At the HSE06 + one-dimensional multiphonon theory level, phosphorus at the hafnium position in baddeleyite-type hafnium(IV) oxide (net magnetization 1 μB (q = 0), 0 μB (q = -1)) (remark: one charge is never the lowest (negative U); the host also self-traps holes; other routes probably dominate; such values missed their lab check badly, and real capture can be far faster) shows a direct MPE hole capture cross section at 300 K (initial charge -1) of 2e-18 cm², a direct MPE hole capture cross section at 150 K (initial charge -1) of 9.8e-19 cm², a direct MPE hole capture cross section at 450 K (initial charge -1) of 7e-18 cm², a C_p (300 K, direct multiphonon capture, defect charge q = -1 before capture) of 1.3e-11 cm³/s and an E_a of the hole-capture cross-section σ_p(T) around 300 K (initial charge state q = -1) of 0.06 eV.
At the HISS + one-dimensional multiphonon theory with HSE06 coupling level, platinum at a substitutional site in germanium-I (net magnetization 1 μB (q = -1), 0 μB (q = -2)) (remark: the spin is unsure; the carrier changes its orbital on the way; from an extrapolated curve; other routes probably dominate; such values missed their lab check badly, and real capture can be far faster) shows a direct MPE hole capture cross section at 300 K (initial charge -2) of 1.1e-22 cm².
At the DD-r2SCAN + one-dimensional multiphonon theory with HSE06 coupling level, the complex formed by a hydrogen interstitial defect and carbon at a substitutional site in c-elemental silicon (net magnetization 1 μB (q = 0), 0 μB (q = -1)) (remark: such values missed their lab check badly, and real capture can be far faster) shows a direct multiphonon electron capture cross-section at 300 K, charge state 0 of 3.1e-14 cm².
At the HSE06 + one-dimensional multiphonon theory level, a rhodium interstitial defect in 4H-carborundum (net magnetization 1 μB (q = 0), 0 μB (q = -1)) (remark: the carrier changes its orbital on the way; from an extrapolated curve; other routes probably dominate; depends on where the coupling is taken; such values missed their lab check badly, and real capture can be far faster) shows a direct MPE hole capture cross section at 300 K (initial charge -1) of 2e-17 cm², a direct MPE hole capture cross section at 150 K (initial charge -1) of 2.1e-17 cm², a direct MPE hole capture cross section at 450 K (initial charge -1) of 2.9e-17 cm², a C_p (300 K, direct multiphonon capture, defect charge q = -1 before capture) of 1.9e-10 cm³/s and an E_a of the hole-capture cross-section σ_p(T) around 300 K (initial charge state q = -1) of 0.01 eV.
According to DD-r2SCAN + one-dimensional multiphonon theory with HSE06 coupling, a nitrogen interstitial defect in indium gallium zinc oxide [P2/m] (cation-ordered cell, M = 0 μB at charge +3, M = 1 μB at charge +2) (remark: an unsure charge correction; from an extrapolated curve; other routes probably dominate; depends on where the coupling is taken; such values missed their lab check badly, and real capture can be far faster) has a direct multiphonon electron capture cross-section at 300 K, charge state +3 of 5.9e-19 cm².
According to DD-r2SCAN + one-dimensional multiphonon theory with HSE06 coupling, mercury at the gallium position in wurtzite gallium mononitride (net magnetization 2 μB (q = +1), 1 μB (q = 0)) (remark: from an extrapolated curve; near or past the s-wave limit, so it only shows fast capture; such values missed their lab check badly, and real capture can be far faster) has a direct MPE hole capture cross section at 300 K (initial charge 0) of 4.9e-14 cm².
At the HSE06 + one-dimensional multiphonon theory level, the complex formed by a hydrogen interstitial defect and gallium at the silicon position in low quartz (silicon(IV) oxide) (net magnetization 1 μB (q = +1), 0 μB (q = 0)) (remark: from an extrapolated curve; such values missed their lab check badly, and real capture can be far faster) shows a direct MPE hole capture cross section at 300 K (initial charge 0) of 7.8e-17 cm², a direct MPE hole capture cross section at 150 K (initial charge 0) of 2.1e-17 cm², a direct MPE hole capture cross section at 450 K (initial charge 0) of 1.9e-16 cm², a C_p (300 K, direct multiphonon capture, defect charge q = 0 before capture) of 4.5e-10 cm³/s and an E_a of the hole-capture cross-section σ_p(T) around 300 K (initial charge state q = 0) of 0.06 eV.
At the HSE06 + one-dimensional multiphonon theory level, selenium at the nitrogen position in beta-trisilicon tetranitride (N site, CN = 3 (Si), d_avg = 1.73 Å, M = 0 μB (q = +1), 1 μB (q = 0), metastable at q = +1) (remark: one charge is never the lowest (negative U); one vibration describes it poorly; such values missed their lab check badly, and real capture can be far faster) shows a direct MPE hole capture cross section at 300 K (initial charge 0) of 8.1e-20 cm², a direct MPE hole capture cross section at 150 K (initial charge 0) of 2.7e-20 cm², a direct MPE hole capture cross section at 450 K (initial charge 0) of 2.6e-19 cm², a C_p (300 K, direct multiphonon capture, defect charge q = 0 before capture) of 9.4e-13 cm³/s and an E_a of the hole-capture cross-section σ_p(T) around 300 K (initial charge state q = 0) of 0.06 eV.
According to HISS + one-dimensional multiphonon theory with HSE06 coupling, a nitrogen vacancy defect in wurtzite aluminium nitride (net magnetization 1 μB (q = 0), 0 μB (q = -1)) (remark: the spin is unsure; such values missed their lab check badly, and real capture can be far faster) has a direct multiphonon electron capture cross-section at 300 K, charge state 0 of 2.3e-16 cm².
At the DD-r2SCAN + one-dimensional multiphonon theory with HSE06 coupling level, a gallium vacancy defect in beta-gallium sesquioxide (Ga site with O coordination number 4 and average bond distance 1.84 Å, supercell moment 3 μB for charge +2, 2 μB for charge +1) (remark: the same atoms are lower as another defect; the spin is unsure; the host also self-traps holes; the repulsion is overstated; such values missed their lab check badly, and real capture can be far faster) shows a direct MPE hole capture cross section at 300 K (initial charge +1) of 1.3e-19 cm².
According to r2SCAN + one-dimensional multiphonon theory with HSE06 coupling, iron at the indium position in bixbyite diindium trioxide (In site with O coordination number 6 and average bond distance 2.19 Å, supercell moment 4 μB for charge +1, 5 μB for charge 0) (remark: the host also self-traps holes; from an extrapolated curve; such values missed their lab check badly, and real capture can be far faster) has a direct MPE hole capture cross section at 300 K (initial charge 0) of 2.9e-15 cm².
According to HSE06 + one-dimensional multiphonon theory, Mn on Si's site in zinc-blende SiGe [F-43m] (an ordered alloy, net spin 2 μB at charge +1 and 3 μB at charge 0) (remark: may be a broken-symmetry spin state; the carrier changes its orbital on the way; such values missed their lab check badly, and real capture can be far faster) has a direct MPE hole capture cross section at 300 K (initial charge 0) of 2.9e-15 cm², a direct MPE hole capture cross section at 150 K (initial charge 0) of 5.4e-15 cm², a direct MPE hole capture cross section at 450 K (initial charge 0) of 1.9e-15 cm², a C_p (300 K, direct multiphonon capture, defect charge q = 0 before capture) of 4.9e-08 cm³/s and an E_a of the hole-capture cross-section σ_p(T) around 300 K (initial charge state q = 0) of -0.02 eV.
According to DD-r2SCAN + one-dimensional multiphonon theory with HSE06 coupling, Ge on Zr's site in monoclinic ZrO2 [P21/c] (net spin 1 μB at charge +1 and 0 μB at charge 0) (remark: the host also self-traps holes; from an extrapolated curve; such values missed their lab check badly, and real capture can be far faster) has a direct MPE hole capture cross section at 300 K (initial charge 0) of 6.5e-16 cm².